Computed values

According to DFT-r2SCAN, vacant O site near the boundary between non-crystalline HfO2 and non-crystalline SiO2 (a-HfO2 side of interface 1, d = 2.7 Å) (remark: one site in one model; shallow levels aren't counted; includes a wider rearrangement of the stack; a lower structure may be missing) has an equilibrium trap charge state with E_F at E_v of a-HfO2 of 2 e and a charge state of lowest formation energy at the conduction band minimum of amorphous HfO2 of 0.00 e.